Q: What does HSE06-D3(BJ)//r2SCAN+rVV10 with a ωB97M-V cluster correction give for the etch step (*Si)2(*SiCl)SiCl + Br2(g) → (*Si)2SiBrCl + *SiBrCl (Br2 breaking the Si-Si dimer bond) on Si(100)-(2×1), with one Cl on each dimer atom (1.18 nm² cell) (remark: not checked against measurements; a ligand bridges two atoms, which the equation doesn't show)?
A: The reaction energy from separated reactants to product is -0.67 eV.

Task: estimate the HSE06 ΔSCF on r2SCAN geometries result for the O<sub>i</sub>–C<sub>N</sub> pair in beta-Si<sub>3</sub>N<sub>4</sub> [P6<sub>3</sub>/m] (charge -1, on the N site with 3 Si at 1.73 to 1.74 Å, atom: Si with 3 N at 1.72 to 1.74 Å and 1 C at 1.84 Å, 1.8 Å from the defect) (remark: such values missed their lab check; the frozen core may make Si's shifts 10 to 20% too large).
Answer: E<sub>B</sub>(Si 2p) − E<sub>B</sub>(Si 2p, perfect crystal) -1.23 eV

Q: What does transition-state theory on optB88-vdW//r2SCAN+rVV10 give for the reaction O-H* + HfCl4 → O-HfCl3* + HCl at a full inhibitor layer of 3-hexyne (bound by hexyne + H* → C6H11*; 2.7 per nm²), less one molecule per cell, on amorphous MoO<sub>3</sub> with 4.1 × 10¹⁴ OH/cm² (model of Mo native oxide) (1.46 nm² cell, gas at 10 Pa) (remark: not checked against measurements; a surface atom is drawn up, over an unknown barrier; from a constrained structure, not a true saddle; one patch of a glass that a learned potential made; the products lie above the transition state; with estimated vibrations)?
A: The log10 of net reaction events per site per second at 150 °C, disregarding competing reactions is 4.1, the log10 of net reaction events per site per second at 250 °C, disregarding competing reactions is 4.0 and the log10 of net reaction events per site per second at 350 °C, disregarding competing reactions is 3.9.

Task: estimate the r2SCAN-D4//ωB97X-D3(BJ) result for the gas-phase reaction Hf(CH3O)3Cp + B(OH)(OSiH3)2 → Hf(OB(OSiH3)2)(CH3O)3 + CpH (second reactant: a molecular model of boron's hydroxyl; surface modeled: silica) (remark: not checked against measurements).
Answer: ΔH of reaction at 298 K -2.1 kJ mol⁻¹

Task: estimate the HSE06 ΔSCF on r2SCAN geometries result for an O atom (neighbours Ga at 1.80 Å (which has 4 O), Zn at 1.96 Å (4 O), In at 2.12 Å (6 O); 3.21 Å from the defect) at interstitial H (charge -1; as H on metal; nearest metals Zn at 1.6 Å, In at 1.8 Å, In at 3.2 Å, In at 3.4 Å and Ga at 3.5 Å) in amorphous In-Ga-Zn oxide (In:Ga:Zn = 2:1:1) (remark: not checked against measurements; a learned potential made the glass; usually not the lowest form at this charge; includes a lasting rearrangement of the glass; without the cell's charged background, about 0.2 eV higher per unit of positive charge).
Answer: ΔBE(O 1s) relative to the O mean in the defect-free film -0.33 eV

Task: estimate the DFT (PBEsol) result for Ba-alloyed SrTiO<sub>3</sub> perovskite with 1 Ba on the Sr sublattice per 4 formula units ((001) film at +1% biaxial strain, space group Pmm2) (remark: not checked against measurements; for one orientation of the dopants; its symmetry isn't settled).
Answer: softest optical mode frequency at Γ (20 atoms per cell, LO-TO splitting not included) 12 cm-1 and max. optical phonon freq. at Γ (20-atom cell, no NAC) 808 cm-1

Q: What does LAK on r2SCAN geometries give for an In atom (bonded to 5 O; 2.63 Å from the defect) at interstitial H (charge +1; as a hydroxyl; nearest metals Zn at 2.5 Å, In at 2.6 Å, In at 2.6 Å, In at 2.7 Å and Ga at 2.9 Å) in InGaZnO<sub>4</sub> (amorphous, low density, 5.53 g/cm³) (remark: such values missed their lab check, which had only other elements; a learned potential made the glass)?
A: The ¹¹⁵In NQCC (C_Q) is 338 MHz.

Q: What does DD-r2SCAN give for a Rh<sub>Zr</sub> center in baddeleyite (ZrO<sub>2</sub>) (in its lowest form at each charge) (remark: not checked against measurements)?
A: The lowest principal elastic dipole moment at charge -3 and E<sub>F</sub> = E<sub>v</sub> (positive sign: defect expands the lattice) is -1.3 eV, the intermediate principal value of the elastic dipole tensor (positive = expansive) for charge state -3, Fermi level at the VBM is 11.1 eV and the highest principal component of the elastic dipole tensor, P<sub>max</sub> (charge state -3, Fermi level at the valence band maximum, positive for expansion of the host) is 17.9 eV.

Q: What does RPBE on r2SCAN+rVV10 geometries give for one Li atom on free-standing monolayer 1H-MoTe2 with two Te vacancies, one in each face and as close as they can be (remark: the same calculation in r2SCAN+rVV10 missed its lab check)?
A: The maximum binding energy over all sites, relative to the free atom (positive = bound) is 1.93 eV, the transition-state energy for penetration relative to the free atom is -0.39 eV, the ΔE at the most stable site, relative to an adatom on the defect-free sheet is -0.91 eV and the energy at the top of the pass-through path measured from the adatom state on the pristine monolayer is 0.64 eV.

Task: estimate the r2SCAN + transition-state theory with a kT/h prefactor result for a regular Si-N bond near the interface of nitrided SiO2 on the polar faces of 4H-SiC (0.3 Å into the amorphous SiO2 from interface 1, the Si face, (0001), of 4H-SiC against nitrided SiO2, total charge 0, reaction: Si-N + H2 → Si-H + H-N) (remark: one path at one site in one model; more than one step, with one saddle converged; not checked against measurements).
Answer: log₁₀ of the forward reaction rate (s⁻¹) including zero-point energy at 125 °C -12.4, log₁₀ of the forward reaction rate (s⁻¹) including zero-point energy at 400 °C -1.8, log10 of the reverse-reaction rate per second with zero-point vibrational energy correction, 125 °C -1.1 and log10 of the reverse-reaction rate per second with zero-point vibrational energy correction, 400 °C 4.8

Task: estimate the RPBE result for oxygen diffusing along a symmetric Σ3 (111)[1-10] tilt boundary in FCC copper (remark: the same calculation in r2SCAN missed its lab check).
Answer: activation energy Q for diffusion parallel to [1-10], incl. any defect formation 0.52 eV, activation energy Q for diffusion parallel to [11-2], incl. any defect formation 0.52 eV, activation energy in the easiest direction minus the bulk value 0.05 eV and activation energy in the easiest direction minus the bulk value, plus the segregation energy -0.03 eV

Task: estimate the r2SCAN+rVV10//rev-vdW-DF2 result for Mo(321): cyclo[CH<sub>2</sub>CH<sub>2</sub>CH<sub>2</sub>CH<sub>2</sub>CH]* → cyclo[CH<sub>2</sub>CH<sub>2</sub>CH<sub>2</sub>CHCH]* + H* (remark: the same calculation in rev-vdW-DF2 missed its lab check).
Answer: E<sub>a</sub> from the adsorbed reactant 0.15 eV

Task: estimate the DFT (r2SCAN) result for N on O's site in beta-Ga2O3 [C2/m] (charge +1, on the O site with 3 Ga at 1.84 to 1.94 Å, atom: N with 1 O at 1.56 Å and 3 Ga at 1.96 to 2.04 Å, part of the defect).
Answer: ground-state partial charge on nitrogen from Bader analysis -0.88 e

Q: What does optB88-vdW//rev-vdW-DF2 give for Ru(10-11): cyclo[CH<sub>2</sub>CH<sub>2</sub>CH<sub>2</sub>CH<sub>2</sub>CH<sub>2</sub>]* → cyclo[CH<sub>2</sub>CH<sub>2</sub>CH<sub>2</sub>CH<sub>2</sub>CH]* + H* (remark: not checked against measurements)?
A: The reaction energy E<sub>rxn</sub>, non-interacting separate adsorbates is -0.23 eV.

Q: What does ωB97M-V without VV10//ωB97X-D3(BJ) give for gaseous RuEt(CO) (name: carbonyl(ethyl)ruthenium)?
A: The permanent dipole moment (PDM) is 3.65 D.

Q: What does r2SCAN+rVV10 give for the reaction Si-O + HBr → Si-Br + H-O of one molecule with one Si-O bond in OSG (SiCOH) with two methyl groups per three Si atoms (modeled as Si<sub>27</sub>C<sub>18</sub>O<sub>45</sub>H<sub>54</sub>) (at one 1.64 Å bond picked for a low product, with the attacked Si bonded to 3 O and 1 C, and the leaving O to 2 Si at an angle of 134° to the bond) (remark: barely checked against measurements; the glass is a bond-switching model; probably about 0.2 eV too low, to judge by coupled cluster on molecules)?
A: The saddle-point energy (isolated molecule + pristine glass taken as zero) is 1.16 eV and the E<sub>a</sub> (from the molecule's lowest state next to the bond) is 1.33 eV.